Calculated properties

intermetallic Cu$_2$Sn$_3$ in P6$_3$/mmc
functional: BEEF-vdW
atomic volume: 22 Å³ per atom

lanthanum yttrium lutetium oxide La$_4$YLuO$_9$ in Cm, V$_{\mathrm{La}}^{0}$ defect (site 3 of 4), 30-atom simulation cell
functional: DFT-HSE06
average outward relaxation of the first-neighbor shell around the defect: 0.258 Å
maximum host-atom displacement Δr$_{max}$: 0.632 Å

YGaSe2 in R-3m, neutral Y vacancy, 28-atom cell
functional: DFT-HSE06
calculated gap between the highest occupied and lowest unoccupied levels: 0.000 eV

lead mercury telluride Pb$_5$HgTe$_6$ in C2/m, V$_{\mathrm{Te}}^{0}$ defect (site 1 of 2), 36-atom host supercell, chemical potentials taken from the elemental phases
functional: DFT-HSE06
remark: doubtful: it includes the strain energy of another functional's geometry
formation energy E$_f$: 0.6 eV